With LDA, we obtain for ordered Sn0.5Ge0.5Se2 in P2/m (+2% strain along [001], no Poisson relaxation) a computed band gap of 0.00 eV.